Crystal, Space group, Case, Theory, Remark, Substitution energy [eV]
Ti2CaO4, "Cmcm, orthorhombic", "point defect Mg_Ca, 1 in 6", PBEsol, -, 1.4
ScKS2, "R-3m, rhombohedral", "point defect P_S, 1 in 14", HSE06, -, 3.4
CuSiO3, "Pmma, orthorhombic", "point defect Cl_O (2-fold site), 1 in 18", MACE-MPA-0+D3(BJ) (machine-learned potential), not the ground state, 2.9
Y2SrF8, "P4/mmm, tetragonal", "point defect O_F, 1 in 24", r2SCAN+rVV10, -, 4.0
Sc4As3Te, "P63/mmc, hexagonal", "point defect Ni_As (site 1 of 2), 1 in 18", r2SCAN+rVV10, -, 4.2
MoZrN2, "R-3, rhombohedral", "point defect Sc_Zr (site 2 of 2), 1 in 12", SevenNet-l3i5 (machine-learned potential), -, -0.7
W2Ru3Ir3, P-6m2, "Mo substituting for W (site 1 of 2), 1 in 6", rMS-RPBEl, doubtful: it includes the strain energy of another functional's geometry, 0.1
RuLa3, "Pnma, orthorhombic", "point defect Pt_Ru, 1 in 8", MACE-MPA-0 (machine-learned potential), -, -1.7
Ge3Si2, I-4m2, "Sn substituting for Si (site 1 of 2), 1 in 20", r2SCAN+SOC, doubtful: it includes the strain energy of another functional's geometry, 0.3
Si4C, I41/amd, "Ge substituting for Si (next to 2 C), 1 in 40", r²SCAN, -, 0.4
L10 PtCo, -, "point defect Ga_Pt, 1 in 16", PET-OMat-S (machine-learned potential), -, -0.3
Zr2Si, I4/mcm, "In substituting for Si, 1 in 8", HSE06, -, 2.3